Simulation summary

Task: estimate the EAM (force field) result for TiPtAl in P63/mmc (-1.2% [11-20] uniaxial strain).
Answer: strain energy 0.681 meV atom⁻¹ and uniaxial stress (+ tensile, − compressive) -1.071 GPa

Task: estimate the PET-OMat-S (machine-learned potential) result for V2Pd8NiRu in C2/m (+2.4% [010] uniaxial strain).
Answer: strain energy 4.002 meV atom⁻¹ and uniaxial stress (+ tensile, − compressive) 3.574 GPa

Task: estimate the DFT-PBEsol result for β-gallium sesquiselenide in Cc (+1.5% biaxial strain parallel to (010)).
Answer: strain energy 2.769 meV atom⁻¹ and average in-plane stress (tensile positive) 1.187 GPa

Q: What does DFT-PBEsol give for In4As2NP in Cm (ε = +3% along [001], all other strain components zero)?
A: The strain energy is 6.582 meV atom⁻¹ and the uniaxial stress (+ tensile, − compressive) is 2.905 GPa.